Crystal	Symmetry	Method	Result
cubic perovskite ZrCaO3	-	PBE	theoretical Eg^dir 3.642 eV
CuCo	P-6m2	MEAM (force field)	Hill-averaged shear modulus GH 64.95 GPa; Hill Young's modulus EH 173.7 GPa; frequency of the highest optical mode at Γ in the computed cell 260.5 cm-1; ΔE vs. P63/mmc order -56.07 meV per atom